formula & symmetry & functional & result \\
\hline
francium copper manganese fluoride (FrCuMnF6) & P-1 & r2SCAN+U & formation energy relative to the convex hull 0.0 meV/atom; theoretical density 5.28 g/cm³; formation energy E_f calculated with spin–orbit coupling (SOC) -2.592 eV atom⁻¹ \\
tantalum niobium sulfide (TaNb3S6) & P6_322 & DFT (r2SCAN) & formation energy relative to the convex hull 41 meV/atom \\
CaIn8 intermetallic & I4/mmm & DFT (r2SCAN) & formation energy relative to the convex hull 50 meV/atom \\
MgIn8Ga6 intermetallic & R-3 & DFT (r2SCAN) & formation energy relative to the convex hull 93 meV/atom \\